Calculated properties

Within HSE, Bi(Sn) in hexagonal Ti5Sn3 in P6_3/mcm (on 1 of 12 sublattice sites) is found to have a substitution energy of 0.58 eV.

Within r²SCAN+rVV10, Al(Sn) in orthorhombic In2SnTeO8 in Cmmm (on 1 of 4 sublattice sites) is found to have a substitution energy of -0.87 eV.

Within HSE, P(Te) (site 2 of 2) in monoclinic Y3SnTe2 in C2/c (on 1 of 12 sublattice sites) is found to have a substitution energy of -0.35 eV.

In(Ag) in orthorhombic Ru2NiAg in Cmmm (on 1 of 9 sublattice sites) was studied in HSE, where its substitution energy equals -1.17 eV.

Within AM05, Hf(Ta) in cubic ScTaFe4 in F-43m (on 1 of 4 sublattice sites) (remark: doubtful: it includes the strain energy of another functional's geometry) is found to have a substitution energy of -0.48 eV.

Bi substituting for Ge in Sc2Ge in P4/nmm (1 in 8) was studied in PET-OMat-S (machine-learned potential), where its substitution energy equals 0.46 eV.

Within GGA-PBEsol, Ru(Ir) (site 2 of 4) in monoclinic La3Ir8In in Cm (on 1 of 24 sublattice sites) is found to have a substitution energy of 0.86 eV.

Within r²SCAN, Ga(Si) (next to 5 Si, 1 V and 4 W) in tetragonal VWSi4 in P4/mmm (on 1 of 16 sublattice sites) is found to have a substitution energy of 0.86 eV.

Within GGA-PBEsol, Ru(Cr) in cubic CrIr3 in Pm-3m (on 1 of 8 sublattice sites) (remark: doubtful) is found to have a substitution energy of 0.94 eV.

Ti(Mn) (8-fold site) in trigonal MnFe5Ge3 in P-31m (on 1 of 4 sublattice sites) was studied in GAM (remark: doubtful: it includes the strain energy of another functional's geometry), where its substitution energy equals -0.80 eV.

Within GGA-PBEsol, Cl(Se) in tetragonal lead diselenide in I4/mcm (on 1 of 16 sublattice sites) is found to have a substitution energy of -0.39 eV.

Ti(Co) in cubic CoPt3 in Pm-3m (on 1 of 8 sublattice sites) was studied in GGA-PBEsol, where its substitution energy equals -3.19 eV.